Simulation summary

Q: What does DFT-r2SCAN give for MgIn₁₂Ga₇ (space group R3̄, No. 148)?
A: The mean Bader effective charge QB of Mg is 1.54 e, the mean Bader effective charge QB of In is 0.04 e and the mean Bader effective charge QB of Ga is -0.29 e.

Q: What does r²SCAN+rVV10 give for Ca2NiRh (space group R3m)?
A: The volume per atom is 26.4 Å3/atom.

Task: estimate the DFT-r2SCAN result for AgAuTe (space group F-43m).
Answer: CIELAB lightness L* 67, a* (CIELAB colour) 0.00, b* -5 and C* value in CIELAB color space 5

Q: What does r²SCAN+SOC give for Sr₂Ca₂Bi₂S (space group I4/mmm, No. 139)?
A: The valence-band spin splitting is 0.00 meV, the spin-splitting parameter α of the valence band is 0.00 eV Å, the CB spin splitting is 0.00 meV and the spin-splitting parameter α of the conduction band is 0.00 eV Å.

Q: What does DFT-r2SCAN give for CuP₄ (space group P2₁/c, No. 14)?
A: The bare Drude plasma energy is 3.07 eV, the smallest principal Drude plasma energy ħω_p is 2.85 eV, the solar-weighted absorptance of an optically thick sample is 59 %, the light transmittance τv of a 10 nm layer is 38 %, the hyperbolic spectral bandwidth Δ(ħω) is 0.00 eV and the average interband contribution to Im(ε) in the 800–2500 nm range is 15.

Q: What does r²SCAN shifted to the HSE06 gap give for K₃BiCd₂O₆ (space group C2/m, No. 12)?
A: The refractive index in the long-wavelength limit is 1.95, the electronic dielectric constant is 3.81, the 589 nm refractive index is 2.02, the optical birefringence (λ → ∞) is 0.081, the birefringence at a wavelength of 589 nm is 0.092 and the direct-transition absorption onset at α = 1 × 10⁴ cm⁻¹ is 3.11 eV.

Task: estimate the r²SCAN+SOC result for Na₂P₂S₆ (space group P2₁/m, No. 11).
Answer: valence-band spin splitting 0.00 meV, spin-splitting parameter α of the valence band 0.00 eV Å, CB spin splitting 0.00 meV and spin-splitting parameter α of the conduction band 0.00 eV Å

Task: estimate the DFT-r2SCAN result for CsSc2F7 (space group Cmmm).
Answer: electron effective mass mn* (density of states) 3.6 m_e, conduction band effective density of states Nc at room temperature 1.7e+20 per cm³, energy separation between the two lowest conduction bands 0.21 eV, effective mass of a hole (m*h) 3.7 m_e, valence band DOS mass 5.9 m_e and effective valence band density of states (300 K) 3.6e+20 per cm³

Q: What does DFT-r2SCAN give for U2Ti (space group P6/mmm)?
A: The B0 is 138 GPa.

Task: estimate the DFT-HSE06 result for ordered Ba₀.₅Sr₀.₅RuO₄ (space group R3̄, No. 148).
Answer: theoretical direct band gap 2.62 eV

Task: estimate the DFT-r2SCAN result for Zr₂Rh₂BiAs (space group Pm, No. 6).
Answer: mean Bader effective charge QB of Zr 1.66 e, mean Bader effective charge QB of Rh -1.15 e, mean Bader effective charge QB of Bi -0.34 e and mean Bader effective charge QB of As -0.68 e

Task: estimate the DFT-r2SCAN result for IrAg2Zn8 (space group Immm).
Answer: CIELAB lightness L* 79, a* (CIELAB colour) 2, b* -1 and C* value in CIELAB color space 3

Q: What does r²SCAN+rVV10 give for BaLaCuS₃ (space group Pnma, No. 62)?
A: The electron effective mass is 0.69 m_e.

Task: estimate the DFT-r2SCAN result for Zn₃Sn (space group P1̄, No. 2).
Answer: worst-axis ρ0λ 18.1 ×10⁻¹⁶ Ω m²

Task: estimate the r²SCAN+rVV10 result for Cs₂CrS₃ (space group Cmce, No. 64).
Answer: theoretical direct band gap 0.50 eV

Task: estimate the r²SCAN+rVV10 result for Y₄SnBi₂ (space group I4̄2d, No. 122).
Answer: net magnetic moment μ 0.29 μB per atom

Task: estimate the DFT-r2SCAN result for Zr₃CoN (space group Cmcm, No. 63).
Answer: mean Zr Bader volume 15.3 Å3, mean Co Bader volume 22.5 Å3 and mean N Bader volume 12.6 Å3

Task: estimate the DFT-r2SCAN result for Zr5Ga2Sn2 (space group Cmce).
Answer: CIELAB lightness L* 73, a* (CIELAB colour) 1, b* 2 and C* value in CIELAB color space 2

Q: What does DFT-HSE06 give for C15H10N4O2 (space group P-1)?
A: The theoretical direct band gap is 3.44 eV and the theoretical SOC-corrected band gap is 3.32 eV.

Q: What does DFT-r2SCAN give for MgPdAu2 (space group P4/mmm)?
A: The shear modulus is 50.2 GPa, the elastic modulus (E) is 134 GPa, the Poisson ratio is 0.34, the volumetric mass density is 13.3 g cm⁻³, the hydrostatic bulk modulus is 137 GPa and the universal anisotropy index A^U is 0.62.

Q: What does DFT-r2SCAN give for Sr₂BeHfS₅ (space group Cmc2₁, No. 36)?
A: The NN Be–S separation is 2.03 angstrom, the NN Hf–S separation is 2.49 angstrom and the NN Sr–S separation is 2.90 angstrom.

Task: estimate the DFT-r2SCAN result for PdAu₆Sn (space group P6̄m2, No. 187).
Answer: volume per atom 17.8 Å3/atom

Task: estimate the DFT-r2SCAN result for LaCuSiN (space group P4/nmm, No. 129).
Answer: shear modulus 74.5 GPa, elastic modulus (E) 188 GPa, Poisson ratio 0.26, volumetric mass density 6.43 g cm⁻³, hydrostatic bulk modulus 129 GPa and universal anisotropy index A^U 0.14

Q: What does r²SCAN+rVV10 give for Ca(XeF₂)₄(AsF₆)₂ (space group P2₁, No. 4)?
A: The per-atom electron population of the occupied As(4s) states is 0.6, the normalized first moment of the occupied As 4s projected density of states about the VBM is -9.02 eV, the per-atom electron population of the occupied As(4p) states is 0.9, the normalized first moment of the occupied As 4p projected density of states about the VBM is -5.23 eV, the per-atom electron population of the occupied Xe(5p) states is 4.6 and the normalized first moment of the occupied Xe 5p projected density of states about the VBM is -2.00 eV.

Task: estimate the DFT-r2SCAN result for Pd₁₂Sn₃Bi (space group P4/mmm, No. 123).
Answer: absorption cross section per particle volume (C_abs/V) for a small sphere immersed in water, 400 to 700 nm 13 μm²/μm³ and absorption cross section per particle volume (C_abs/V) for a small sphere immersed in water, 700 to 1350 nm 2.6 μm²/μm³

Task: estimate the DFT-r2SCAN result for Ta₄Nb₅W (space group P4/mmm, No. 123).
Answer: Ta 5d partial density of states at the Fermi level per eV per Ta atom 1.08, Nb 4d partial density of states at the Fermi level per eV per Nb atom 1.08 and W 5d partial density of states at the Fermi level per eV per W atom 0.87

Task: estimate the DFT-r2SCAN result for YPdGe₂ (space group Immm, No. 71).
Answer: plasma energy 3.59 eV, r.m.s. Fermi speed 5.37 ×10⁵ m/s, resistivity–mean free path product (ρλ) 22.3 ×10⁻¹⁶ Ω m², lowest Drude plasma frequency 2.44 eV, maximum plasma energy ħω_p 4.33 eV and product of bulk resistivity and mean free path (ρ0λ) along the optimal axis 15.9 ×10⁻¹⁶ Ω m²

Q: What does r²SCAN+SOC give for Ti₄Ge(PO₄)₆ (space group R3, No. 146)?
A: The valence-band spin splitting is 0.00 meV and the CB spin splitting is 3 meV.

Task: estimate the DFT-r2SCAN result for Mg₄AgGa₅ (space group P4/mmm, No. 123).
Answer: formation energy per atom -0.09 eV atom⁻¹

Q: What does r²SCAN+U give for BiMgMn₂O₆ (space group R3, No. 146)?
A: The formation energy per atom is -1.96 eV atom⁻¹.

Q: What does DFT-HSE06 give for Bi₂Cu₂O₂TeS (space group P4mm, No. 99)?
A: The theoretical band gap is 0.55 eV.

Task: estimate the r²SCAN+U result for NaCu₂MnCl₆ (space group C2/c, No. 15).
Answer: on-site magnetic moment m_Cu -0.32 μ_B and on-site magnetic moment m_Mn 4.39 μ_B